the aqueous reaction S(O)2(OH)(OOH) + GeH(OH)(GeH3)2 → H2SO4 + GeH(OH)(GeH3)(OGeH3), undissociated molecules at 1 mol/L in pure water, no explicit solvent by ωB97M-V/C-PCM//B3LYP-D4 (remark: checked against only a few measurements) -> free-energy change ΔG from reactants to products at 25 °C -383.4 kJ/mol
amorphous mixed oxide of indium, gallium and zinc in the atomic proportions 3:1:2, In atom (with a share of the trapped electrons; neighbours O at 2.15, 2.21, 2.24, 2.28 and 2.40 Å; nearest metal In at 2.78 Å; 2.86 Å from the defect) at interstitial H (charge -1; as a hydroxyl; nearest metals Ga at 2.3 Å, Zn at 2.5 Å, In at 2.6 Å, In at 2.8 Å and Zn at 2.8 Å) by DFT-r2SCAN (remark: such values missed their lab check, which had only other elements; a learned potential made the glass; it may ionize in a larger cell; metals trap two of the electrons, and in HSE06 such forms are almost never as stable as charge +1) -> ¹¹⁵In C_Q -244 MHz, quadrupolar asymmetry 0.89
the gas-phase ligand exchange InCl3 + SiF4 → InCl2F + SiClF3 by r2SCAN-D4//ωB97X-D3(BJ) (remark: not checked against measurements; the saddle lies below the separated products; part of the path wasn't followed, so the barrier may be higher) -> activation enthalpy ΔH‡ at 298 K relative to separated reactants (singlet pathway) 51.6 kJ/mol
clean (-111) surface of ZrO2 in the monoclinic phase, gain peak (mostly the antisymmetric C-H stretch of CH3 bonded to Si) in the infrared difference spectrum (after less before, reacting groups only, field normal to the surface, 20 cm-1 line width) of the step SiMe3(NMe2) → SiMe3* + NMe2*, cell area 1.3 nm² by r2SCAN+rVV10 (remark: not checked against measurements; the product may have lower forms) -> IR intensity gain per cell, expressed as a single line of equal peak height 21 km/mol
α-In2Se3-type Ga2SSe2 monolayer ordered S-Ga-Se-Ga-Se upward, initialized polar with the tetrahedrally coordinated metal underneath the octahedrally coordinated one, then relaxed by HSE06 on r2SCAN+rVV10 geometries (remark: not checked against measurements) -> theoretical bandgap 1.53 eV
(0001) face of hexagonal-phase La2O3 after hydroxylation, with OH at an areal density of 10.0 nm⁻², Al atom (in C3H7AlO; bonded to O, and to 3 O of the surface) of the adsorbed product of the step O-H* + O-AlMe(OiPr)* → (O)2Al(OiPr)* + CH4 (earlier: AlMe2(OiPr) monomer binds at O-H and loses Me as CH4), θ = 0.83 nm⁻² by PBEsol ΔSCF on r2SCAN+rVV10 geometries (remark: its lab check passed, but had no case like this; one of several forms of this termination; the surface is metastable, as it has a lower form; its calibration, in a metal, may not carry over; the product may have lower forms; a little less sure, as it converged slowly) -> Al 2p3/2 BE (vs. E_vac of the adsorbate-free surface, one-point calibration to experiment) 76.46 eV
Ge(111), with one H on each top Ge atom, etch step (*Ge)3Ge(NH2) + H2O(g) → (*Ge)2Ge(NH2)(OH) + *GeH (H2O breaking the Ge-Ge back bond), 1.25 nm² cell by RPBE//r2SCAN+rVV10 (remark: r2SCAN+rVV10 missed its lab check on barriers) -> activation barrier relative to the adsorbed reactants 2.41 eV, barrier height relative to the separated reactants 2.31 eV, E_a (reverse) 1.03 eV
baddeleyite-type HfO2, Sn_Hf–Nb_Hf center, charge 0, spin 1/2, about C1 symmetry, nucleus: Hf with 7 O at 2.05 to 2.26 Å, 4.04 Å from the atom with the most spin by PBEsol on HSE06 geometries (remark: hardly checked against measurements for such a metal; the isotropic part lacks core polarization) -> ¹⁷⁷Hf Fermi contact hyperfine interaction 6.39 MHz, ¹⁷⁷Hf anisotropic hyperfine parameter b (A∥ = a + 2b) 0.65 MHz
ZnInGaO4 [R3m, No. 160], La_Zn defect, modeled as ordered, q = +1 defects at 1E20/cm³, 300 K, single-mode relaxation-time approximation, no phonon scattering by electrons or holes by PBEsol (partly with r2SCAN force constants) + T-matrix and Boltzmann transport (remark: the same calculation in r2SCAN missed its lab check on dopants that give free carriers; the defect's scattering is probably a little low; the real, disordered material conducts heat much less well) -> frequency below which phonons contribute 50% of κ_L 1.8 THz, Λ_ph at 50% cumulative κ_ph 69 nm
wurtzite GaN alloyed with Ca and Hf at 16.7% and 16.7% of the cation sites, respectively, uniform switching path through layered-hexagonal, (0001) film, ε_biax = 0%, one quasirandom Ga32Ca8Hf8N48 cell by DFT-PBEsol (remark: the same calculation in r2SCAN+rVV10 missed its lab check; real films switch at far lower fields) -> E_c (intrinsic, max. path slope, forward) 25.3 MV/cm, intrinsic coercive field from the maximum slope of the switching path, backward 26.1 MV/cm
elementary step Mo(PF3)6* → Mo(PF3)5* + PF3* on the Mo/N termination of β-Mo2N(001) by optB88-vdW//rev-vdW-DF2 (remark: the same calculation in rev-vdW-DF2 missed its lab check; a lower path, on which other bonds change too, may exist; only an estimate, as no saddle converged; further bonds break past the saddle) -> energy barrier for the surface reaction from the adsorbed initial state 0.66 eV, saddle-point energy with respect to the gaseous reactant -0.16 eV
additional H adatom on Al/Ni-terminated NiAl(110) already covered with 10.7 H per nm², surface cell area 0.94 nm² by r2SCAN+rVV10//rev-vdW-DF2 (remark: the same calculation in rev-vdW-DF2 missed its lab check on clean surfaces) -> formation energy referenced to gas-phase H2 -0.04 eV, change in adsorption energy relative to the clean surface (positive = weaker binding) 0.41 eV
aqueous cleavage of the Si-Si bond of Si(OH)3-Si(OH)3 (a cluster model of silicon) by F⁻, explicit solvation by 3 further H2O, 1 mol dm⁻³ etchant, by an associative mechanism by LC-ωPBE-D3(BJ)/SMD//B3LYP-D4 (remark: this method missed its lab check; in ωB97M-V/SMD it lies below a neighboring minimum, so is no barrier from that side) -> relative Gibbs energy of the third transition state (hydrogen transfer, 25 °C, separated reactants = 0) 58.3 kJ/mol
metal–insulator–metal stack (P42/nmc Hf0.5Zr0.5O2 (100) film, TaN (111) electrodes with Ta termination, short-circuited), 8 cation planes thick, ordered alloy, clamped to the polar phase's lattice, pseudocubic indices, fourfold axis in the plane along the polar phase's long axis, rock-salt TaN strained to fit the film, abrupt single-domain model by TASK on r2SCAN+rVV10 geometries (remark: not checked against measurements; some inner layers became distorted; an electrode reconstructed; rough, as the potential in the film isn't linear) -> absolute value of the out-of-plane field E_z in the film 0.3 MV/cm
reaction SiHCl3* → SiHCl2* + Cl* on Si-terminated PtSi(011) (axes b < a < c) precovered with 3.8 CH2CHCH2 per nm², surface cell area 1.58 nm² by harmonic transition-state theory on rev-vdW-DF2 (remark: this method missed its lab check on clean surfaces' barriers; the barrier may be too high, as the path starts above the reactants' lowest state; the layer rearranges into a higher form than its reference, and a lower one may exist; DFT didn't follow the whole path) -> log10(k_1/s⁻¹), forward step, T = 200 °C -4.6, log10(k_1/s⁻¹), forward step, T = 300 °C -1.8, log10(k_1/s⁻¹), forward step, T = 400 °C 0.1, log10 of the backward rate constant in site⁻¹ s⁻¹ at 300 °C and unit coverages -8.2, log10(s_r) at 300 °C, with s_r the reactive sticking coefficient without blocking by the layer -14.5
LiNbO3-type LiTaO3, Cu_Ta defect by r2SCAN with HSE06 band edges (remark: less sure for a partly filled d or f shell; the host's gap is unsure; this method missed its lab check) -> charge-state transition level (3+/2+) referenced to the VBM 0.96 eV, charge-state transition level (3+/2+) under the CBM 4.47 eV, charge-state transition level (2+/2−) referenced to the VBM 1.46 eV, charge-state transition level (2+/2−) under the CBM 3.98 eV, charge-state transition level (2−/3−) referenced to the VBM 2.74 eV, charge-state transition level (2−/3−) under the CBM 2.70 eV